Calculated properties

* InMg₁₁La (C2/m, monoclinic): r²SCAN unscreened plasma energy of free electrons 4.32 eV, least unscreened plasma energy over polarisations 3.66 eV, lowest plasmon 10.96 eV, plasmonic quality −ε1/ε2 at 633 nm 1.1, sunlight absorbed by an opaque piece 25 %, daylight through a 10 nm film 20 %
* Zn₃CuPt₂Hf₃ (P-62m, hexagonal): r²SCAN unscreened plasma energy of free electrons 3.72 eV, least unscreened plasma energy over polarisations 2.27 eV, lowest plasmon 14.47 eV, plasmonic quality −ε1/ε2 at 633 nm 0.04, sunlight absorbed by an opaque piece 42 %, daylight through a 10 nm film 20 %
* ZnRu₂Hf₃ (P4/mmm, tetragonal): r²SCAN unscreened plasma energy of free electrons 2.34 eV, least unscreened plasma energy over polarisations 2.24 eV, lowest plasmon 15.58 eV, sunlight absorbed by an opaque piece 45 %, daylight through a 10 nm film 20 %, width of hyperbolic range 0.00 eV
* BaCu2Zn3 (Cmcm): r²SCAN unscreened plasma energy of free electrons 3.95 eV, least unscreened plasma energy over polarisations 3.60 eV, lowest plasmon 10.54 eV, plasmonic quality −ε1/ε2 at 633 nm 0.74, sunlight absorbed by an opaque piece 32 %, daylight through a 10 nm film 35 %
* MgScY₂O (P4/mmm, tetragonal): r²SCAN unscreened plasma energy of free electrons 3.02 eV, least unscreened plasma energy over polarisations 2.90 eV, lowest plasmon 7.39 eV, sunlight absorbed by an opaque piece 48 %, daylight through a 10 nm film 28 %, width of hyperbolic range 0.00 eV
* CuPt₆Mn (Fm-3m, cubic): r²SCAN unscreened plasma energy of free electrons 5.51 eV, least unscreened plasma energy over polarisations 5.43 eV, plasmonic quality −ε1/ε2 at 633 nm 0.46, sunlight absorbed by an opaque piece 26 %, daylight through a 10 nm film 17 %, mean interband ε2 from 800 to 2500 nm 60
* Ga₃In₂Mg₈ (Cmmm, orthorhombic): r²SCAN unscreened plasma energy of free electrons 4.82 eV, least unscreened plasma energy over polarisations 4.53 eV, lowest plasmon 11.75 eV, plasmonic quality −ε1/ε2 at 633 nm 0.38, sunlight absorbed by an opaque piece 31 %, daylight through a 10 nm film 15 %
* Al₅PtIrSr (Imm2, orthorhombic): r²SCAN unscreened plasma energy of free electrons 4.77 eV, least unscreened plasma energy over polarisations 3.95 eV, lowest plasmon 15.17 eV, plasmonic quality −ε1/ε2 at 633 nm 0.61, sunlight absorbed by an opaque piece 38 %, daylight through a 10 nm film 36 %
* PtY₅S₄ (I4/mmm, tetragonal): r²SCAN unscreened plasma energy of free electrons 4.23 eV, least unscreened plasma energy over polarisations 3.26 eV, lowest plasmon 13.22 eV, plasmonic quality −ε1/ε2 at 633 nm 0.95, sunlight absorbed by an opaque piece 41 %, daylight through a 10 nm film 66 %
* AgNb₅ (Cmmm, orthorhombic): r²SCAN unscreened plasma energy of free electrons 5.04 eV, least unscreened plasma energy over polarisations 4.78 eV, lowest plasmon 13.17 eV, plasmonic quality −ε1/ε2 at 633 nm 0.36, sunlight absorbed by an opaque piece 32 %, daylight through a 10 nm film 17 %
* ordered Hf₀.₅Zr₀.₅Sb₀.₅P₀.₅ (P-3m1, trigonal): r²SCAN unscreened plasma energy of free electrons 2.53 eV, least unscreened plasma energy over polarisations 2.25 eV, lowest plasmon 18.43 eV, sunlight absorbed by an opaque piece 48 %, daylight through a 10 nm film 29 %, width of hyperbolic range 0.00 eV
* Rh₄B₃ (R-3m, rhombohedral): r²SCAN unscreened plasma energy of free electrons 4.10 eV, least unscreened plasma energy over polarisations 4.03 eV, sunlight absorbed by an opaque piece 46 %, daylight through a 10 nm film 29 %, mean interband ε2 from 800 to 2500 nm 27